First-principles data

crystal & system & theory & remark & result \\
\hline
diamond(111), with one H on each top C atom, after replacing 13.7 H per nm² by Cl & reaction H(surface) + HCl(g) → Cl(surface) + H2(g), 0.88 nm^2 surface supercell & r²SCAN+rVV10 & this method missed its lab check on metals; this coverage is unstable against its neighbours, or a lower structure was missed & mean energy change of the reaction on going from zero to this coverage 2.11 eV; mean ΔE$_{rxn}$ from 9.1 nm⁻² up to this coverage 3.79 eV \\
clean ZrN(100) surface after uptake of 28.6 H atoms/nm² & reaction 1/2 H2(g) → H(surface), 0.84 nm^2 surface supercell & rev-vdW-DF2//r²SCAN+rVV10 & not checked against measurements; a rebuilt layer, which a real surface needn't reach & mean energy change of the reaction on going from zero to this coverage -0.02 eV; mean ΔE$_{rxn}$ from 19.1 nm⁻² up to this coverage -0.02 eV \\
OH-covered bixbyite-type Y$_2$O$_3$(111) with 3.1 nm⁻² bridge-bonded OH, after one-for-one Br-for-OH exchange of 2.1 OH nm⁻² & reaction OH(surface) + HBr(g) → Br(surface) + H2O(g), 1.94 nm^2 surface supercell & HSE06//r²SCAN+rVV10 & not checked against measurements & mean energy change of the reaction on going from zero to this coverage -1.01 eV; mean ΔE$_{rxn}$ from 1.0 nm⁻² up to this coverage -0.80 eV \\
clean GaAs(110) surface after uptake of 8.9 O atoms/nm² & reaction H2O(g) → O(surface) + H2(g), 1.35 nm^2 surface supercell & RPA@PBEsol//r²SCAN+rVV10 & r2SCAN+rVV10 missed its lab check on metals; a rebuilt layer, which a real surface needn't reach & mean energy change of the reaction on going from zero to this coverage -0.07 eV \\
clean TiN(100) surface after uptake of 16.8 S atoms/nm² & reaction H2S(g) → S(surface) + H2(g), 0.71 nm^2 surface supercell & RPBE//r²SCAN+rVV10 & not checked against measurements; a rebuilt layer, which a real surface needn't reach; the slab may be too thin & mean energy change of the reaction on going from zero to this coverage 0.38 eV \\
O/Ag(100) with 24.1 O atoms nm⁻² adsorbed on the originally clean surface & reaction 1/2 O2(g) → O(surface), 1.33 nm^2 surface supercell & rev-vdW-DF2//r²SCAN+rVV10 & r2SCAN+rVV10 missed its lab check; a rebuilt layer, which a real surface needn't reach; the slab may be too thin & mean energy change of the reaction on going from zero to this coverage -0.39 eV; mean ΔE$_{rxn}$ from 18.1 nm⁻² up to this coverage -0.28 eV \\
reconstructed hydroxylated tetragonal SrTiO$_3$(001), SrO-terminated, with OH bridging two Sr and lattice OH, after replacing 3.3 OH per nm² by Cl & reaction OH(surface) + 1/2 Cl2(g) → Cl(surface) + 1/2 O2(g) + 1/2 H2(g), 1.21 nm^2 surface supercell & rev-vdW-DF2//r²SCAN+rVV10 & not checked against measurements & mean energy change of the reaction on going from zero to this coverage 0.69 eV \\
initially bare 4H-SiC(11-20), after adsorbing 3.7 Br per nm² & reaction HBr(g) → Br(surface) + 1/2 H2(g), 1.07 nm² cell & RPBE//r²SCAN+rVV10 & r2SCAN+rVV10 missed its lab check on metals & mean energy change of the reaction on going from zero to this coverage -0.87 eV \\
initially bare m-WO$_3$(001) after substitution of 3.7 O/nm² by 2 F per O removed & reaction O(surface) + 2 HF(g) → 2 F(surface) + H2O(g), 1.08 nm^2 surface supercell & rev-vdW-DF2//r²SCAN+rVV10 & not checked against measurements; a rebuilt layer, which a real surface needn't reach & mean energy change of the reaction on going from zero to this coverage -0.75 eV; mean ΔE$_{rxn}$ from 2.8 nm⁻² up to this coverage -0.91 eV \\
Br/W(110) with 3.5 Br atoms nm⁻² adsorbed on the originally clean surface & reaction Br(g) → Br(surface), 0.85 nm^2 surface supercell & r²SCAN+rVV10 & this method missed its lab check & mean energy change of the reaction on going from zero to this coverage -4.06 eV \\
I-covered CoSi$_2$(111), Si-Co-Si trilayer terminated (3.6 I per nm², starting from the bare surface) & reaction 1/2 I2(g) → I(surface), 1.10 nm^2 surface supercell & r²SCAN+rVV10 & not checked against measurements & mean energy change of the reaction on going from zero to this coverage -1.66 eV; mean ΔE$_{rxn}$ from 0.9 nm⁻² up to this coverage -1.66 eV \\
Br adsorbed on clean Si(111)-2×2 (adatom and rest-atom structure), 2.6 atoms/nm² & reaction HBr(g) → Br(surface) + 1/2 H2(g), 1.53 nm^2 surface supercell & HSE06//r²SCAN+rVV10 & r2SCAN+rVV10 missed its lab check on metals & mean energy change of the reaction on going from zero to this coverage -1.77 eV \\
I/Ir(100) with 0.9 I atoms nm⁻² adsorbed on the originally clean surface & reaction HI(g) → I(surface) + 1/2 H2(g), 1.18 nm^2 surface supercell & r²SCAN+rVV10 & this method missed its lab check & mean energy change of the reaction on going from zero to this coverage -2.74 eV \\
In$_2$O$_3$(111) (bixbyite, initially clean) + 6.8 H(ads) per nm² & reaction 1/2 H2(g) → H(surface), 1.78 nm^2 surface supercell & HSE06//r²SCAN+rVV10 & not checked against measurements; a rebuilt layer, which a real surface needn't reach; electrons probably enter the slab's conduction band, so it's sensitive to the cell and method & mean energy change of the reaction on going from zero to this coverage -0.40 eV; mean ΔE$_{rxn}$ from 4.5 nm⁻² up to this coverage -0.47 eV \\
Br-substituted hydroxylated rutile SnO$_2$(110) (4.7 terminal and 4.7 bridge-bonded OH per nm², 7.0 OH per nm² replaced by Br) & reaction OH(surface) + HBr(g) → Br(surface) + H2O(g), 1.29 nm^2 surface supercell & rev-vdW-DF2//r²SCAN+rVV10 & not checked against measurements; sensitive to the slab's thickness & mean energy change of the reaction on going from zero to this coverage -0.14 eV; mean ΔE$_{rxn}$ from 4.7 nm⁻² up to this coverage 0.11 eV \\
(001) face of fluorinated anatase TiO$_2$ with terminal F at 4.7 nm⁻² and a HF coverage of 0.8 nm⁻² & reaction HF(g) → HF(surface, split or whole), 1.28 nm^2 surface supercell & rev-vdW-DF2//r²SCAN+rVV10 & not checked against measurements; a rebuilt layer, which a real surface needn't reach & mean energy change of the reaction on going from zero to this coverage -0.89 eV \\
Cl/Rh(111) with 12.1 Cl atoms nm⁻² adsorbed on the originally clean surface & reaction 1/2 Cl2(g) → Cl(surface), 0.75 nm^2 surface supercell & r²SCAN+rVV10 & this method missed its lab check; a rebuilt layer, which a real surface needn't reach; r2SCAN+rVV10's magnetism here may be an artefact & mean energy change of the reaction on going from zero to this coverage -1.60 eV; mean ΔE$_{rxn}$ from 8.0 nm⁻² up to this coverage -0.74 eV \\
m-ZrO$_2$(001) with 7.5 bridging OH nm⁻², after F substitution of 5.6 OH nm⁻² & reaction OH(surface) + HF(g) → F(surface) + H2O(g), 1.07 nm^2 surface supercell & r²SCAN+rVV10 & not checked against measurements & mean energy change of the reaction on going from zero to this coverage -0.43 eV; mean ΔE$_{rxn}$ from 3.7 nm⁻² up to this coverage -0.32 eV \\
S/Al(100) with 9.4 S atoms nm⁻² adsorbed on the originally clean surface & reaction H2S(g) → S(surface) + H2(g), 1.27 nm^2 surface supercell & rev-vdW-DF2//r²SCAN+rVV10 & r2SCAN+rVV10 missed its lab check; a rebuilt layer, which a real surface needn't reach & mean energy change of the reaction on going from zero to this coverage -1.76 eV \\
clean GaN(10-10) surface after uptake of 4.1 H atoms/nm² & reaction H(g) → H(surface), 0.99 nm^2 surface supercell & r²SCAN+rVV10 & not checked against measurements & mean energy change of the reaction on going from zero to this coverage -3.35 eV \\
rearranged form of bare C54-TiSi2(001), after adsorbing 7.7 S per nm² & reaction 1/2 S2(g) → S(surface), 1.57 nm² cell & rev-vdW-DF2//r²SCAN+rVV10 & not checked against measurements; a rebuilt layer, which a real surface needn't reach & mean energy change of the reaction on going from zero to this coverage -2.49 eV; mean ΔE$_{rxn}$ from 5.1 nm⁻² up to this coverage -2.04 eV \\
initially bare α-Al2O3(1-102), after replacing 6.6 O per nm² by S & reaction O(surface) + 1/2 S2(g) → S(surface) + 1/2 O2(g), 1.22 nm^2 surface supercell & RPBE//r²SCAN+rVV10 & not checked against measurements; a rebuilt layer, which a real surface needn't reach & mean energy change of the reaction on going from zero to this coverage 2.00 eV \\
initially clean amorphous InGaZnO$_4$ with 6.0 O atoms per nm² each replaced by 2 Cl & reaction O(surface) + 2 HCl(g) → 2 Cl(surface) + H2O(g), 1.16 nm^2 surface supercell & r²SCAN+rVV10 & not checked against measurements; a rebuilt layer, which a real surface needn't reach; one patch of a glass that a learned potential made & mean ΔE$_{rxn}$ from 3.4 nm⁻² up to this coverage -1.49 eV \\
initially clean α-MoO$_3$(010) surface after adsorption of 1.5 HBr molecules per nm² & reaction HBr(g) → HBr(surface, split or whole), 1.29 nm^2 surface supercell & HSE06//r²SCAN+rVV10 & not checked against measurements; the slab may be too thin & mean energy change of the reaction on going from zero to this coverage 0.00 eV \\
S/Ru(10-10) with 13.1 S atoms nm⁻² adsorbed on the originally clean surface & reaction H2S(g) → S(surface) + H2(g), 0.92 nm^2 surface supercell & RPBE//r²SCAN+rVV10 & r2SCAN+rVV10 missed its lab check; a rebuilt layer, which a real surface needn't reach; r2SCAN+rVV10's magnetism here may be an artefact & mean energy change of the reaction on going from zero to this coverage -1.06 eV \\
rearranged a-Si$_3$N$_4$ with F and NH, after exchanging 2.6 N per nm² for 3 F each & reaction N(surface) + 3 HF(g) → 3 F(surface) + NH3(g), 1.16 nm^2 surface supercell & r²SCAN+rVV10 & not checked against measurements; a rebuilt layer, which a real surface needn't reach; its edge-sharing tetrahedra may be unusually reactive; one patch of a glass that a learned potential made & mean ΔE$_{rxn}$ from 1.7 nm⁻² up to this coverage -3.15 eV \\
clean InP(110) surface after uptake of 2.0 O atoms/nm² & reaction O(g) → O(surface), 1.47 nm^2 surface supercell & HSE06//r²SCAN+rVV10 & r2SCAN+rVV10 missed its lab check on metals; a rebuilt layer, which a real surface needn't reach & mean energy change of the reaction on going from zero to this coverage -5.37 eV \\
Cl/Co(0001) with 14.3 Cl atoms nm⁻² adsorbed on the originally clean surface & reaction 1/2 Cl2(g) → Cl(surface), 0.63 nm^2 surface supercell & r²SCAN+rVV10 & this method missed its lab check; a rebuilt layer, which a real surface needn't reach & mean energy change of the reaction on going from zero to this coverage -1.88 eV; mean ΔE$_{rxn}$ from 9.5 nm⁻² up to this coverage -1.05 eV \\
initially bare rutile GeO2(110), after replacing 2.8 O per nm² by S & reaction O(surface) + 1/2 S2(g) → S(surface) + 1/2 O2(g), 1.07 nm^2 surface supercell & rev-vdW-DF2//r²SCAN+rVV10 & not checked against measurements; sensitive to the slab's thickness & mean energy change of the reaction on going from zero to this coverage 1.74 eV \\
initially bare Au(100), after adsorbing 0.7 S per nm² & reaction H2S(g) → S(surface) + H2(g), 1.34 nm² cell & rev-vdW-DF2//r²SCAN+rVV10 & r2SCAN+rVV10 missed its lab check & mean energy change of the reaction on going from zero to this coverage -0.54 eV \\
clean RuAl(110) surface after uptake of 12.0 O atoms/nm² & reaction 1/2 O2(g) → O(surface), 1.00 nm^2 surface supercell & rev-vdW-DF2//r²SCAN+rVV10 & r2SCAN+rVV10 missed its lab check; a rebuilt layer, which a real surface needn't reach; r2SCAN+rVV10's magnetism here may be an artefact & mean ΔE$_{rxn}$ from 8.0 nm⁻² up to this coverage -3.83 eV \\
initially bare Pd(100), after adsorbing 13.2 Cl per nm² & reaction HCl(g) → Cl(surface) + 1/2 H2(g), 1.21 nm² cell & r²SCAN+rVV10 & this method missed its lab check; a rebuilt layer, which a real surface needn't reach; its electronic state is in doubt; r2SCAN+rVV10's magnetism here may be an artefact & mean energy change of the reaction on going from zero to this coverage -0.52 eV \\